Simulation summary

FrAgSnCl4F2 [C2] | SOGGA (remark: doubtful: the cell and its end members may not have kept one structure) | energy of mixing ΔE<sub>mix</sub> (reference states: FrAgSnF<sub>6</sub> and FrAgSnCl<sub>6</sub>, both in space group P312): -24.49 meV atom⁻¹